Formula; Space group; Theory; Result
WAl3; C2/m, #12; r2SCAN; formation energy -0.2 eV per atom
MnP2S6; C2; r2SCAN+rVV10 shifted to the HSE06 gap; "computed onset above band gap 0.17 eV; onset of direct absorption at 10 per μm 1.46 eV; direct absorption at 589 nm 25 per μm; efficiency of an ideal solar cell 0.5 μm thick by direct absorption 27.7 %"
pyrochlore Gd2Ir2O7; -; r2SCAN; "permittivity at 633 nm (ε1) 4.3; permittivity at 633 nm (ε2) 0.04"
Bi2Ga2Cr2O9; Pbam, #55; r2SCAN+U; "elastic constant (C44) 66.9 GPa; elastic constant (C55) 46.6 GPa; elastic constant (C66) 85.9 GPa"